{"formula": "amorphous In-Zn-O with In:Zn = 1:1", "case": "Zn atom (bonded to 4 O; 3.44 Å from the defect) at interstitial H (charge -1; as a hydroxyl; nearest metals Zn at 2.2 Å, Zn at 2.4 Å, In at 2.6 Å, In at 2.6 Å and In at 2.7 Å)", "xc": "DFT (r2SCAN)", "remark": "such values missed their lab check; a learned potential made the glass; metals trap two of the electrons, and in HSE06 such forms are almost never as stable as charge +1; includes a lasting rearrangement of the glass", "quadrupole coupling C_Q of ⁶⁷Zn [MHz]": 16.0, "field-gradient asymmetry η": 0.75}
{"formula": "amorphous multicomponent oxide with In, Ga and Zn cations in a mole ratio of 1:1:2", "case": "Zn atom (bonded to 5 O; 3.55 Å from the defect) at an O vacancy (charge 0; the missing O was bonded to 2 Ga and 1 Zn; nearest metals Ga at 1.6 Å, Ga at 1.6 Å, Zn at 2.4 Å, Zn at 3.2 Å and Zn at 3.6 Å)", "xc": "LAK on r2SCAN geometries", "remark": "such values missed their lab check; a learned potential made the glass", "quadrupole coupling C_Q of ⁶⁷Zn [MHz]": 24.2}
{"formula": "amorphous InGaZnO4", "case": "Zn atom (bonded to 4 O; 3.47 Å from the defect) at an O vacancy holding one H (charge +1; as H on metal; the missing O was bonded to 3 In and 1 Zn; nearest metals In at 2.1 Å, In at 2.3 Å, In at 2.4 Å, Zn at 2.4 Å and Zn at 3.0 Å)", "xc": "HSE06 on r2SCAN geometries", "remark": "such values missed their lab check; a learned potential made the glass", "quadrupole coupling C_Q of ⁶⁷Zn [MHz]": 20.1}
{"formula": "amorphous Ga-Zn-O with Ga:Zn = 5:1", "case": "Zn atom (neighbours O at 1.88, 1.92, 1.97 and 2.00 Å; nearest metal Ga at 3.00 Å; 2.52 Å from the defect) at interstitial H (charge +1; as a hydroxyl; nearest metals Ga at 2.5 Å, Ga at 2.5 Å, Zn at 2.5 Å, Zn at 2.5 Å and Ga at 2.6 Å)", "xc": "HSE06 on r2SCAN geometries", "remark": "such values missed their lab check; a learned potential made the glass; includes a lasting rearrangement of the glass", "quadrupole coupling C_Q of ⁶⁷Zn [MHz]": 18.9, "field-gradient asymmetry η": 0.17}
{"formula": "amorphous In-Ga-Zn oxide (In:Ga:Zn = 1:1:4)", "case": "Zn atom (bonded to 4 O; 2.15 Å from the defect) at an O vacancy (charge +2; the missing O was bonded to 1 In, 1 Ga and 2 Zn; nearest metals Ga at 2.0 Å, Zn at 2.1 Å, Zn at 2.6 Å, In at 2.7 Å and Zn at 3.2 Å)", "xc": "LAK on r2SCAN geometries", "remark": "such values missed their lab check; a learned potential made the glass; includes a lasting rearrangement of the glass", "quadrupole coupling C_Q of ⁶⁷Zn [MHz]": 36.4}
{"formula": "amorphous multicomponent oxide with In, Ga and Zn cations in a mole ratio of 2:1:2", "case": "Zn atom (bonded to 6 O; 3.99 Å from the defect) at interstitial H (charge -1; as H on metal; nearest metals In at 1.8 Å, Zn at 1.8 Å, In at 3.0 Å, Zn at 3.1 Å and Zn at 3.2 Å)", "xc": "LAK on r2SCAN geometries", "remark": "such values missed their lab check; a learned potential made the glass; usually not the lowest form at this charge", "quadrupole coupling C_Q of ⁶⁷Zn [MHz]": -31.4}
{"formula": "amorphous multicomponent oxide with In, Ga and Zn cations in a mole ratio of 5:1:3", "case": "Zn atom (bonded to 4 O; 3.24 Å from the defect) at an O vacancy holding two H (charge 0; as two H on metals; the missing O was bonded to 2 In and 1 Zn; nearest metals In at 2.1 Å, In at 2.1 Å, Zn at 2.2 Å, In at 3.2 Å and Zn at 3.2 Å)", "xc": "DFT (r2SCAN)", "remark": "such values missed their lab check; a learned potential made the glass", "quadrupole coupling C_Q of ⁶⁷Zn [MHz]": -19.8, "field-gradient asymmetry η": 0.51}
{"formula": "amorphous Ga-Zn oxide (Ga:Zn = 2:1)", "case": "Zn atom (bonded to 4 O; 3.32 Å from the defect) at an O vacancy holding one H (charge -1; as H on metal; the missing O was bonded to 3 Ga; nearest metals Ga at 1.8 Å, Ga at 2.4 Å, Ga at 2.5 Å, Ga at 2.6 Å and Zn at 3.0 Å)", "xc": "LAK on r2SCAN geometries", "remark": "such values missed their lab check; a learned potential made the glass; metals trap two of the electrons, and in HSE06 such forms are almost never as stable as charge +1", "quadrupole coupling C_Q of ⁶⁷Zn [MHz]": 27.5}
{"formula": "amorphous In-Zn oxide (In:Zn = 1:5)", "case": "Zn atom (bonded to 4 O; 3.90 Å from the defect) at an O vacancy holding two H (charge 0; as two H on metals; the missing O was bonded to 1 In and 3 Zn; nearest metals Zn at 2.0 Å, Zn at 2.1 Å, In at 2.4 Å, Zn at 2.6 Å and Zn at 2.6 Å)", "xc": "LAK on r2SCAN geometries", "remark": "such values missed their lab check; a learned potential made the glass", "quadrupole coupling C_Q of ⁶⁷Zn [MHz]": 19.0}
{"formula": "amorphous In-Zn-O with In:Zn = 1:2", "case": "Zn atom (bonded to 3 O; to 4 O without the defect; 3.59 Å from the defect) at interstitial H (charge -1; as a hydroxyl; nearest metals Zn at 2.5 Å, Zn at 2.5 Å, Zn at 2.7 Å, In at 2.9 Å and Zn at 3.1 Å)", "xc": "LAK on r2SCAN geometries", "remark": "such values missed their lab check; a learned potential made the glass; it may ionize in a larger cell; metals trap two of the electrons, and in HSE06 such forms are almost never as stable as charge +1; includes a lasting rearrangement of the glass", "quadrupole coupling C_Q of ⁶⁷Zn [MHz]": 23.7}
{"formula": "amorphous Ga-Zn-O with Ga:Zn = 1:5", "case": "Zn atom (bonded to 4 O at 1.96 to 2.00 Å), defect-free, quenched sample 1", "xc": "DFT (r2SCAN)", "remark": "such values missed their lab check; a learned potential made the glass", "quadrupole coupling C_Q of ⁶⁷Zn [MHz]": 15.7, "field-gradient asymmetry η": 0.29}
{"formula": "amorphous multicomponent oxide with In, Ga and Zn cations in a mole ratio of 1:2:1", "case": "Zn atom (bonded to 4 O; 3.62 Å from the defect) at interstitial H (charge -1; as a hydroxyl; nearest metals Ga at 2.5 Å, Ga at 2.6 Å, Ga at 2.6 Å, In at 2.7 Å and Ga at 3.4 Å)", "xc": "HSE06 on r2SCAN geometries", "remark": "such values missed their lab check; a learned potential made the glass; metals trap two of the electrons, and in HSE06 such forms are almost never as stable as charge +1; includes a lasting rearrangement of the glass; the sign means little, as η is near 1", "quadrupole coupling C_Q of ⁶⁷Zn [MHz]": -20.4}